{"compound": "HfSnS2Se2", "space_group": "P3m1", "system": "neutral S vacancy defect (next to 3 Hf), 24-atom cell, chemical potentials of the pure elements", "method": "PBE+D3(BJ)", "defect formation energy [eV]": 4.33}